Computed values

The neutral point defect V_Mn in MnFe5Co2 (space group I4/mmm) (32-site supercell) was studied in r²SCAN, where its mean outward shift of the defect site's first shell of neighbours equals -0.125 Å and its largest shift of a host atom equals 0.125 Å.

NbCo2Ni (space group R-3m) was studied in r²SCAN (remark: doubtful), where its lowest optical phonon at the zone centre (negative if imaginary) equals 126.9 cm⁻¹.

The neutral point defect Al_As (site 5 of 7) in In3Ga3AlAs7 (space group P1) (relative to the pure elements, supercell of 28 atoms) was studied in MACE-MPA-0 (machine-learned potential), where its formation energy equals 1.59 eV.

Within HSE, an ultrathin sheet of PtSn2V2Se10 (space group Cm) (2 ML) (remark: not the ground state; doubtful: this k-mesh is coarse for a metal) is found to have a work function of 6.16 eV.

The point defect Ge_B (site 2 of 2) in β-NiB4O7 (6.25% Ge doping) was studied in GGA-PBEsol, where its net spin moment of the cell equals 7 μB and its largest spin moment on one atom equals 1.480 μB.

Within DFT-LDA, NbNi4Ag (space group F-43m) is found to have a formation energy of -0.20 eV per atom.

Within GGA-PBEsol, Pt2Co3Cu3 (space group C222) is found to have a bulk modulus of 213 GPa.

Within HSE, the (10-10) surface of Ag3AuSe2 (space group R32) (4.2 Å film) (remark: doubtful: it includes the strain energy of another functional's geometry) is found to have a surface energy of 0.14 J/m².

The point defect Fe_Sc in yttrium scandate (space group Pnma) (25% Fe doping) was studied in r²SCAN (remark: doubtful: two programs disagree under PBEsol), where its net spin moment of the cell equals 5 μB and its largest spin moment on one atom equals 4.051 μB.

Within GGA-PBEsol, ordered Zn0.5Cd0.5Sn0.5Ge0.5As2 (space group P1) is found to have a volume of 25.1 Å³ per atom.

Within r²SCAN, Pd11PtAl4 (space group Amm2) (remark: doubtful: it includes the strain energy of another functional's geometry) is found to have a formation energy of -0.65 eV per atom.

Within GGA-PBEsol, IrNi6Cu5 (space group Immm) is found to have a magnetic moment of 0.12 μB per atom.

The point defect W_Hf (site 1 of 4) in TiHf4NbC6 (space group P3m1) (1 of 16 replaced) was studied in r²SCAN+SOC (remark: doubtful), where its substitution energy equals 2.01 eV.

LaYP2 (space group R-3m) was studied in HISS, where its density of states within about 0.4 eV of the Fermi level equals 0.030 states/eV per atom.

Within DFT-LDA, ordered In0.5Ga0.25Al0.25As (space group Amm2) (remark: doubtful: it includes the strain energy of another functional's geometry) is found to have a formation energy of -0.28 eV per atom.

The (11-20) surface of MgSc2N (space group P6_3/mmc) (8.0 Å thick film) was studied in GAM, where its density of states within about 0.2 eV of the Fermi level equals 1.022 states/eV per atom.